Computed values

According to DFT-PBEsol, LuY₃Ba₄O₁₀ [Cm] ((010) biaxial strain, ε_∥ = -3%, ε_⊥ = 0) has a strain energy of 23.82 meV per atom and an avg. in-plane stress (+ = tension) of -7.611 GPa.
According to r2SCANh+SOC, Rb₂AsPSe₆ [Imm2] (remark: doubtful: it includes the strain energy of another functional's geometry) has a mixing enthalpy with respect to Immm RbPSe₃ and Immm RbAsSe₃ of 1.116 meV per atom.
According to DFT-r2SCAN, K₃BAs₂ [C2/c] has an average high-frequency dielectric constant of 4.301 and a n_∞ (orientational average) of 2.074.
According to DFT-PBEsol, Al₄Sc₅La [P4/mmm] has a lattice parameter along the a axis of 3.338 Å, a unit-cell edge length c of 18.58 Å, a ρ of 3.782 g cm⁻³ and a mean nearest-neighbour (NN) spacing of 2.943 Å.
According to PET-OMat-S (machine-learned potential), ZrTiGe [P-62m] has a lowest q = 0 optical phonon frequency ν_opt (minus sign if imaginary) of 115.4 cm^-1.
At the DFT-HSE06 level, Zn₂Cd₂SSe₃ [Amm2] shows a calculated band-gap energy of 1.84 eV.
At the DFT-HSE06 level, MnSrCs₂Br₆ [P3̄m1] shows a calculated band-gap energy of 4.50 eV.
At the DFT-r2SCAN level, HgZn4S4Te [R3m] shows a lowest q = 0 optical phonon frequency ν_opt (minus sign if imaginary) of 26.05 cm^-1.
According to r2SCAN+D3(BJ)-ATM, TiZrSr₂O₆ [C2/m] (biaxially strained by -0.8% in the (001) plane) has a calculated minimum direct band gap of 3.182 eV.
According to DFT-PBEsol, PbVO₂ [R3̄m] (uniaxial strain ∥ [112̄0]: +1%) has a V/N of 14.2 Å³/atom.
At the SevenNet-l3i5 (machine-learned potential) level, ScAlGe₂O₇ [C2] shows a V/N of 11.7 Å³/atom.
According to DFT-HSE06, In3AlPAs3 [Pmm2] (at 1 GPa) has a calculated minimum direct band gap of 1.123 eV.
At the PET-OMat-S (machine-learned potential) level, GaCu₂LuS₄ [I4̄] shows a Hill-averaged shear modulus G_H of 18.11 GPa, a VRH-averaged elastic modulus E of 50.10 GPa, an elastic tensor component C11 of 85.29 GPa, an elastic tensor component C12 of 62.03 GPa, an elastic tensor component C13 of 64.10 GPa and an elastic tensor component C33 of 95.62 GPa.
According to DFT-PBEsol, MnCoRhTa [I4̄m2] has a density of states N(E) averaged over approximately E_F ± 0.4 eV of 1.031 states/eV per atom, a Hill-averaged shear modulus G_H of 102.2 GPa, a VRH-averaged elastic modulus E of 265.9 GPa, a maximum zone-centre vibrational frequency of the computational cell of 240.1 cm^-1, a largest local spin magnetic moment μ_spin of 2.198 Bohr magnetons and an isotropic Poisson ratio (VRH) of 0.301.
According to TM, sulvanite-type VCu₃Te₄ has an enthalpy of formation of -0.19 eV atom⁻¹.
According to HSE03, Zn₄AsPN₆ [Cm] (biaxially strained by +1% in the (010) plane) has a calculated minimum direct band gap of 3.571 eV.